| Compound | Theory | Remark | Result |
|---|---|---|---|
| SrHfO3/LaLuO3 interface on LaLuO3(001) | a dielectric-dependent hybrid+SOC | this method failed a lab check: barrier for electrons | conduction band lineup (LaLuO3 measured from SrHfO3) 1.038 eV |
| delafossite PtCoO2(0001)/tetragonal NbPd3(112) junction | r²SCAN+rVV10 | - | work of separation 5.89 J/m²; shortest nearest-neighbour distance across the interface 2.60 angstrom; contact potential difference V_CPD 0.43 eV |
| Fd-3m LiZn(110) on Fd-3m Mg2GeO4(110) | r²SCAN+rVV10 with HSE06 band edges | this method failed a lab check: a barrier's change between two metals on one substrate | n-SBH 0.90 eV; p-SBH 4.35 eV |
| ScSi on Si(001), with segregated F | r²SCAN with HSE06 band edges | this method failed its lab check | n-SBH 0.30 eV; p-SBH 0.82 eV |